Compound, Case, Functional, Bond distance of the new Si-O bond in the product state [Å]
"OH-terminated α-cristobalite SiO2(101), 4.9 single SiOH/nm²", "reaction O-SiH2I* + H2O + H2O → O-SiH2(OH)* + HI + H2O (co-reactant's ligand exchange; following O-H* + SiH2I2 → O-SiH2I* + HI; the grafted Si is bonded to one O of the surface), 1.63 nm² supercell", r²SCAN+rVV10, 1.63